{"compound": "reduced-density amorphous InGaZnO4 (ρ = 5.53 g cm⁻³)", "system": "Ga atom (bonded to 4 O; 2.60 Å from the defect) at interstitial H (charge -1; as a hydroxyl; nearest metals In at 2.6 Å, Ga at 2.6 Å, Ga at 3.1 Å, In at 3.3 Å and Ga at 3.4 Å)", "method": "DFT (r2SCAN)", "remark": "such values missed their lab check; a learned potential made the glass; metals trap two of the electrons, and in HSE06 such forms are almost never as stable as charge +1", "⁷¹Ga C_Q [MHz]": -21.0, "η (EFG)": 0.76}